{"compound": "anatase TiO2", "space_group": "I41/amd", "system": "Al on Ti's site next to N on O's site, charge +1, spin 1/2, about Cs symmetry, nucleus: Ti with 6 O at 1.82 to 2.16 Å, 3.13 Å from the atom with the most spin", "method": "r2SCAN on HSE06 geometries", "remark": "in a test radical the isotropic part was over 25% off the all-electron value", "⁴⁷Ti Fermi contact term a_iso [MHz]": 1.62, "⁴⁷Ti anisotropic hyperfine coupling b (A∥ = a + 2b) [MHz]": 0.14}